Calculations on WS2(0001) (P63/mmc) on CaSc2O4(100) (Pnma) with r2SCAN+rVV10 yield an ideal work of separation of 0.42 J/m^2, a shortest interatomic distance across the interface of 3.04 Å and an interface dipole potential of 0.28 eV.
Calculations on Nb2O5(001) (C2/c) covered by Pt2Si(100) (I4/mmm) with r2SCAN+rVV10 with HSE06 band edges (remark: this method failed a lab check: a barrier's change between two metals on one substrate) yield a φBn of 0.32 eV and a φBp of 3.79 eV.
With r2SCAN+rVV10, we obtain for Pm-3m YAg(110) on Pm-3m CoAl(110) an ideal work of separation of 3.00 J/m^2, a shortest interatomic distance across the interface of 2.50 Å and a contact potential difference Φ(YAg) − Φ(CoAl) of -1.54 eV.
Calculations on the CsCl(110) (Pm-3m)/ZnRh2O4(110) (Fd-3m) heterointerface with r2SCAN+rVV10 with HSE06 band edges yield a valence band lineup (CsCl measured from ZnRh2O4) of -2.33 eV and a conduction band lineup (CsCl measured from ZnRh2O4) of 1.33 eV.
Calculations on monolayer MoTeS stacked on monolayer Mo0.75W0.25S2 with HSE06 with r2SCAN's spin-orbit shift yield a calculated energy gap of Mo0.75W0.25S2 of 2.064 eV and a calculated energy gap of MoTeS of 1.490 eV.
Calculations on the junction between GaAs and In0.6875Al0.3125P, strained to GaAs (001) with HSE06 with spin–orbit coupling yield a conduction band lineup (In0.6875Al0.3125P measured from GaAs) of 0.295 eV, a valence band lineup (GaAs measured from In0.6875Al0.3125P) of 0.537 eV, a calculated energy gap of GaAs of 1.304 eV and a calculated energy gap of In0.6875Al0.3125P of 2.137 eV.
Calculations on the junction between In0.3125Ga0.6875P and Ge, strained to In0.3125Ga0.6875P (110) with HSE06 with spin–orbit coupling (remark: this method failed a lab check: barrier for electrons) yield a conduction band lineup (Ge measured from In0.3125Ga0.6875P) of -0.428 eV.
Calculations on the largely disordered CdIr/amorphous Al2O3 interface, with 4.5 O/nm² at the interface with r²SCAN (remark: a learned potential made the glass; this method failed its lab check) yield a gate electrode EWF of 5.133 eV.
Calculations on ScSn2 deposited on GaP(110) with r²SCAN yield a specific interface energy γi of 0.40 J/m^2.
Calculations on the amorphous Sc0.8Nb0.2O1.24N0.31/4H-SiC heterojunction with r2SCAN with hybrid band edges (remark: a learned potential made the glass; this method failed a lab check: barrier for electrons) yield an electron injection barrier of -0.228 eV.
With r2SCAN+rVV10 with HSE06 band edges, we obtain for I23 Bi12GeO20(100) on F-43m GaN(100) a valence band lineup (Bi12GeO20 measured from GaN) of -0.41 eV.
With r2SCAN+rVV10 with HSE06 band edges, we obtain for the TiN(001)/fluorite-type ThO2(110) interface a φBn of 2.13 eV.
With r²SCAN, we obtain for TaSi2 deposited on Si(110), with interfacial Pt a specific interface energy γi of 1.10 J/m^2.
With a dielectric-dependent hybrid with spin–orbit coupling, we obtain for SrSnO3/PbHfO3 on Sr0.5Pb0.5Hf0.5Sn0.5O3(001) (remark: this method failed a lab check: barrier for electrons) a conduction band lineup (PbHfO3 measured from SrSnO3) of 0.805 eV.
With r2SCAN+rVV10, we obtain for Sb(0001) (R-3m) on TlInSe2(110) (I4/mcm) a shortest interatomic distance across the interface of 3.41 Å and an interface dipole potential of 0.36 eV.
Calculations on the Cu(001)/fluorite-type PbF2(111) interface with r2SCAN+rVV10 with HSE06 band edges yield a φBn of 2.12 eV.